Simulation summary

* VAl (P21/m): PBEsol+DMFT maximum long-time d-shell magnetic moment in the paramagnetic phase 0.301 μB, maximum equal-time d-shell moment 1.905 μB, ratio of the quasiparticle effective mass to the band mass 1.333
* infinite-layer BaCuO2: PBEsol+DMFT maximum long-time d-shell magnetic moment in the paramagnetic phase 0.086 μB, maximum equal-time d-shell moment 0.675 μB, ratio of the quasiparticle effective mass to the band mass 1.215
* Ti2GeN (P63/mmc): PBEsol+DMFT maximum long-time d-shell magnetic moment in the paramagnetic phase 0.101 μB, maximum equal-time d-shell moment 1.560 μB, ratio of the quasiparticle effective mass to the band mass 1.174
* Ti3Pt2Au (P4/mmm): PBEsol+DMFT maximum long-time d-shell magnetic moment in the paramagnetic phase 0.295 μB, maximum equal-time d-shell moment 1.642 μB, ratio of the quasiparticle effective mass to the band mass 1.227
* TaTiN2 (Cmc21): PBEsol+DMFT maximum long-time d-shell magnetic moment in the paramagnetic phase 0.134 μB, maximum equal-time d-shell moment 1.434 μB, ratio of the quasiparticle effective mass to the band mass 1.105
* Sc2Ru3Sn (Cmmm): PBEsol+DMFT maximum long-time d-shell magnetic moment in the paramagnetic phase 0.112 μB, maximum equal-time d-shell moment 1.432 μB, ratio of the quasiparticle effective mass to the band mass 1.132
* ReRh2Al3 (P4/mmm): PBEsol+DMFT maximum long-time d-shell magnetic moment in the paramagnetic phase 0.034 μB, maximum equal-time d-shell moment 1.120 μB, ratio of the quasiparticle effective mass to the band mass 1.027
* V3Ge2Sn (P3m1): PBEsol+DMFT maximum long-time d-shell magnetic moment in the paramagnetic phase 3.384 μB, maximum equal-time d-shell moment 3.565 μB
* Ru2AgGa4 (I4/mmm): PBEsol+DMFT maximum long-time d-shell magnetic moment in the paramagnetic phase 0.095 μB, maximum equal-time d-shell moment 1.456 μB, ratio of the quasiparticle effective mass to the band mass 1.109
* YCo2Zn (R3m): PBEsol+DMFT maximum long-time d-shell magnetic moment in the paramagnetic phase 0.519 μB, maximum equal-time d-shell moment 1.473 μB, ratio of the quasiparticle effective mass to the band mass 1.792
* V2Se (P4/nmm): PBEsol+DMFT maximum long-time d-shell magnetic moment in the paramagnetic phase 0.269 μB, maximum equal-time d-shell moment 1.903 μB, ratio of the quasiparticle effective mass to the band mass 1.308
* La2Ru3Pt (R-3m): PBEsol+DMFT maximum long-time d-shell magnetic moment in the paramagnetic phase 0.155 μB, maximum equal-time d-shell moment 1.563 μB, ratio of the quasiparticle effective mass to the band mass 1.222
* W3MoS3Se5 (P3m1), pressure: 4.5 GPa: PBEsol+DMFT maximum long-time d-shell magnetic moment in the paramagnetic phase 0.033 μB, maximum equal-time d-shell moment 1.743 μB
* Fe2InPb (Imm2): PBEsol+DMFT maximum long-time d-shell magnetic moment in the paramagnetic phase 1.952 μB, maximum equal-time d-shell moment 2.408 μB
* TiPt5P (P4/mmm): PBEsol+DMFT maximum long-time d-shell magnetic moment in the paramagnetic phase 0.223 μB, maximum equal-time d-shell moment 1.563 μB, ratio of the quasiparticle effective mass to the band mass 1.111
* RuPd5 (P-62m): PBEsol+DMFT maximum long-time d-shell magnetic moment in the paramagnetic phase 1.331 μB, maximum equal-time d-shell moment 1.981 μB, ratio of the quasiparticle effective mass to the band mass 1.810
* MnCo2Ge (Fm-3m): PBEsol+DMFT maximum long-time d-shell magnetic moment in the paramagnetic phase 3.405 μB, maximum equal-time d-shell moment 3.584 μB
* LaRhSi3 (I4mm): PBEsol+DMFT maximum long-time d-shell magnetic moment in the paramagnetic phase 0.000 μB, maximum equal-time d-shell moment 1.152 μB, ratio of the quasiparticle effective mass to the band mass 1.016
* FePt2Hg (P4/mmm), constrained to the FePt2Zn lattice: PBEsol+DMFT maximum long-time d-shell magnetic moment in the paramagnetic phase 2.603 μB, maximum equal-time d-shell moment 2.818 μB
* V2Zn5Fe (C222): PBEsol+DMFT maximum long-time d-shell magnetic moment in the paramagnetic phase 1.221 μB, maximum equal-time d-shell moment 2.367 μB, ratio of the quasiparticle effective mass to the band mass 2.399
* NbAgNi4 (F-43m): PBEsol+DMFT maximum long-time d-shell magnetic moment in the paramagnetic phase 0.081 μB, maximum equal-time d-shell moment 1.770 μB, ratio of the quasiparticle effective mass to the band mass 1.492
* L12 FePt3 (Pm-3m): PBEsol+DMFT (remark: not the ground state) maximum long-time d-shell magnetic moment in the paramagnetic phase 2.924 μB, maximum equal-time d-shell moment 3.060 μB
* MnCo2Al (Fm-3m), biaxial ε∥ = +1.2%, (111) plane: PBEsol+DMFT maximum long-time d-shell magnetic moment in the paramagnetic phase 3.272 μB, maximum equal-time d-shell moment 3.489 μB
* MnPt7 (I4/mmm): PBEsol+DMFT maximum long-time d-shell magnetic moment in the paramagnetic phase 4.154 μB, maximum equal-time d-shell moment 4.234 μB
* HfTaNb2C2 (P3m1), constrained to the TiTaNb2C2 lattice: PBEsol+DMFT maximum long-time d-shell magnetic moment in the paramagnetic phase 0.085 μB, maximum equal-time d-shell moment 1.680 μB, ratio of the quasiparticle effective mass to the band mass 1.028
* AuRhS2 (R-3m): PBEsol+DMFT maximum long-time d-shell magnetic moment in the paramagnetic phase 0.025 μB, maximum equal-time d-shell moment 1.161 μB
* NbPt (P4/nmm), on the lattice of WPt: PBEsol+DMFT maximum long-time d-shell magnetic moment in the paramagnetic phase 0.105 μB, maximum equal-time d-shell moment 1.718 μB, ratio of the quasiparticle effective mass to the band mass 1.059
* Sr2Ni2Si5Ge (Amm2): PBEsol+DMFT maximum long-time d-shell magnetic moment in the paramagnetic phase 0.046 μB, maximum equal-time d-shell moment 0.957 μB, ratio of the quasiparticle effective mass to the band mass 1.049
* MnFeAl2 (P4/mmm), biaxial ε∥ = -1%, (100) plane: PBEsol+DMFT maximum long-time d-shell magnetic moment in the paramagnetic phase 2.217 μB, maximum equal-time d-shell moment 2.715 μB
* Nb2W2RuC5 (P3m1): PBEsol+DMFT maximum long-time d-shell magnetic moment in the paramagnetic phase 0.098 μB, maximum equal-time d-shell moment 1.657 μB, ratio of the quasiparticle effective mass to the band mass 1.088
* ordered VSe1.25S0.75 (Cm): PBEsol+DMFT maximum long-time d-shell magnetic moment in the paramagnetic phase 0.672 μB, maximum equal-time d-shell moment 1.908 μB, ratio of the quasiparticle effective mass to the band mass 1.595
* Cu2MoBr6 (R-3), +2.4% biaxial strain in the (0001) plane: PBEsol+DMFT maximum long-time d-shell magnetic moment in the paramagnetic phase 2.179 μB, maximum equal-time d-shell moment 2.634 μB